Calculated properties

| crystal | space group | functional | POP share of the total hole scattering rate at 600 K (pure crystal) [%] | AMSET peak σS² along the most favorable axis divided by σS² along the least favorable axis at equal p-type doping and 600 K | p-type PF_max (AMSET, best axis, 600 K) [μW/(cm K²)] | electrical conductivity σ computed with AMSET for 10¹⁹ cm⁻³ hole doping at 600 K [S/cm] | μp from AMSET at 600 K and 10¹⁹ holes/cm³ [cm² V⁻¹ s⁻¹] |
|---|---|---|---|---|---|---|---|
| tetragonal RbNaTe | P4/nmm | AMSET without the carriers' screening of phonons (r2SCAN's bands fitted to HSE06's, with spin-orbit coupling) | 98 | 18.9 | 1.8 | 3 | 2 |